Computed values

We ran r²SCAN+rVV10 on the (111) facet of Ag2SnSe3 (silver tin selenide) [Cc] (remark: perhaps lowered by a distortion) and found that its surface energy σ is 0.46 J m-2.